Simulation summary

aniline adsorbed on 4H-SiC(000-1), with one H on each top C atom (1.02 intact molecules per nm²) was studied in r²SCAN+rVV10, where its nearest nonbonded approach of adsorbate C to surface H equals 2.75 Å.